Computed values

the gas-phase dissociative electron attachment e⁻ + CoI3 → CoI2⁻ + I
functional: r2SCAN-D4//ωB97X-D3(BJ)
remark: not checked against measurements
0 K thermochemical limit for the reaction: -1.17 eV

gas-phase ion-pair dissociation e⁻ + RuO4 → RuO3⁺ + O⁻ + e⁻
functional: CCSD(T)//ωB97X-D3(BJ)
remark: not checked against measurements; some of this molecule's thresholds have a large triples correction; spin-contaminated
0 K thermochemical limit for the reaction: 13.46 eV

gas-phase ion-pair dissociation e⁻ + AuBr3 → AuBr2⁺ (rearranged) + Br⁻ + e⁻
functional: CCSD(T)//ωB97X-D3(BJ)
remark: not checked against measurements; a ground state's spin is unsure
0 K thermochemical limit for the reaction: 7.79 eV

gas-phase dissociative electron attachment e⁻ + AcOtBu → CH3C(O)OC(CH3)2 + CH3⁻, parent molecule: tert-butyl acetate
functional: ωB97M-V//ωB97X-D3(BJ)
remark: not checked against measurements
0 K thermochemical limit for the reaction: 3.69 eV

the gas-phase dissociative electron attachment e⁻ + TiOBr → TiBr + O⁻
functional: ωB97M-V//ωB97X-D3(BJ)
remark: not checked against measurements; unsure, as CCSD(T) disagrees
0 K thermochemical limit for the reaction: 5.44 eV

gas-phase dissociative ionization e⁻ + ZrCpCl3 → ZrCl3 + Cp⁺ + 2 e⁻
functional: ωB97M-V//ωB97X-D3(BJ)
remark: not checked against measurements
0 K thermochemical limit for the reaction: 12.54 eV

the gas-phase dissociative ionization e⁻ + TaCl2(NMe2) → TaCl2 + NMe2⁺ + 2 e⁻
functional: r2SCAN-D4//ωB97X-D3(BJ)
remark: not checked against measurements; a ground state's spin is unsure; the ion is taken intact, though it has a lower isomer
0 K thermochemical limit for the reaction: 12.52 eV

the gas-phase dissociative electron attachment e⁻ + Ir(acac)2 → Ir(acac) + acac⁻, acac: acetylacetonato
functional: ωB97M-V//ωB97X-D3(BJ)
remark: not checked against measurements
0 K thermochemical limit for the reaction: 2.33 eV

the gas-phase dissociative ionization e⁻ + BH3(OMe2) → BH3 + Me2O⁺ + 2 e⁻
functional: CCSD(T)//ωB97X-D3(BJ)
remark: not checked against measurements
0 K thermochemical limit for the reaction: 10.71 eV

the gas-phase ion-pair formation e⁻ + AlMe2(AsH3) → AlMe(AsH3)⁺ + CH3⁻ + e⁻
functional: r2SCAN-D4//ωB97X-D3(BJ)
remark: not checked against measurements
0 K thermochemical limit for the reaction: 8.87 eV

gas-phase dissociative ionization e⁻ + MeOCH2CH2OMe → CH3OCHCH2OCH3⁺ + H + 2 e⁻, parent molecule: 1,2-dimethoxyethane
functional: ωB97M-V//ωB97X-D3(BJ)
0 K thermochemical limit for the reaction: 10.28 eV

the gas-phase dissociative ionization e⁻ + SnFBr2 → SnBr2 + F⁺ + 2 e⁻
functional: B2GP-PLYP-D3(BJ)//ωB97X-D3(BJ)
remark: not checked against measurements
0 K thermochemical limit for the reaction: 20.25 eV

gas-phase dissociative ionization e⁻ + SiMe3(OCH2CF3) → SiMe2(OCH2CF3) + CH3⁺ + 2 e⁻
functional: ωB97M-V//ωB97X-D3(BJ)
remark: not checked against measurements
0 K thermochemical limit for the reaction: 13.82 eV

gas-phase ion-pair formation e⁻ + SH(NEtMe) → SH⁻ + NEtMe⁺ (rearranged) + e⁻
functional: ωB97M-V//ωB97X-D3(BJ)
remark: not checked against measurements
0 K thermochemical limit for the reaction: 5.44 eV

the gas-phase dissociative electron attachment e⁻ + SnEtCl → SnCl + C2H5⁻
functional: r2SCAN-D4//ωB97X-D3(BJ)
remark: not checked against measurements
0 K thermochemical limit for the reaction: 2.38 eV

gas-phase ion-pair formation e⁻ + HNEt2 → NEt2⁺ (rearranged) + H⁻ + e⁻, parent molecule: diethylamine
functional: CCSD(T)//ωB97X-D3(BJ)
remark: not checked against measurements
0 K thermochemical limit for the reaction: 8.36 eV